Simulation summary

1. (100)-oriented Ba2 Li3 N4 Nb1 surface (C2/c), Li-terminated, with Ba beneath: r2SCAN outer atoms move out from slab middle (Li) -0.23 Å
2. (021)-oriented S1 Sn1 surface (Cmcm), S-terminated, with Sn beneath: r2SCAN+rVV10 outer atoms move out from slab middle (S) 0.06 Å
3. Sb16Se21S3 (P-1), (1-11) surface, ending in 4 Se over 3 Se: r2SCAN+rVV10 outer atoms move out from slab middle (Se) -0.19 Å
4. (101̄0)-oriented Fe2 Ga3 surface (P3̄m1), terminated by a half-occupied layer of Ga, with FeGa beneath: r2SCAN outer atoms move out from slab middle (Ga) 0.01 Å
5. (101̄1)-oriented F3 Rh1 surface (R3̄c), terminated by a half-occupied layer of Rh, with F beneath: r2SCAN outer atoms move out from slab middle (Rh) -0.35 Å
6. Hf3TiSb2 (Immm), (101) surface, ending in half a plane of Hf over Sb: r2SCAN outer atoms move out from slab middle (Hf) -0.43 Å
7. GeVTe3 (P-1), (001) surface, ending in 3 Te over Ge: r2SCAN+rVV10 outer atoms move out from slab middle (Te) 0.04 Å
8. (001)-oriented Gd1 H2 N1 O5 surface (P2₁), terminated by O (out of NO₂), with NO (out of NO₂) and O beneath: r2SCAN+rVV10 outer atoms move out from slab middle (O) 0.07 Å
9. (001)-oriented Nb1 P1 Ru1 surface (Pnma), Ru-terminated, with P beneath: r2SCAN outer atoms move out from slab middle (Ru) -0.23 Å
10. CaPd4Ag (F-43m), (100) surface, ending in half a plane of Ag over 2 Pd: r2SCAN outer atoms move out from slab middle (Ag) -0.43 Å
11. (101̄4)-oriented Bi2Te3-type In₂Te₃ surface, Te-terminated, with In, Te, Te and In beneath: r2SCAN+rVV10 outer atoms move out from slab middle (Te) 0.14 Å
12. PrSiP3 (Pna21), (100) surface, ending in 2 P over Si: r2SCAN outer atoms move out from slab middle (P) -0.29 Å
13. (001)-oriented O4 Si1 Sr2 surface (Fddd), terminated by 2 O, with Sr₂Si beneath: r2SCAN outer atoms move out from slab middle (O) -0.11 Å
14. (001)-oriented Fe1 Mn2 surface (C2/c), Fe1 Mn2-terminated, with Fe1 Mn2 beneath: r2SCAN outer atoms move out from slab middle (Mn) 0.06 Å, outer atoms move out from slab middle (Fe) -0.14 Å
15. (111)-oriented Cr1 S6 Sc1 Y2 surface (P2₁/c), S-terminated, with 3 S beneath: r2SCAN outer atoms move out from slab middle (S) 0.05 Å
16. (101̄)-oriented monoclinic SrNb₂O₆ surface, terminated by O (out of Nb₂O), with O, O, O, 2 Nb (out of Nb₂O) and O beneath: r2SCAN outer atoms move out from slab middle (O) -1.68 Å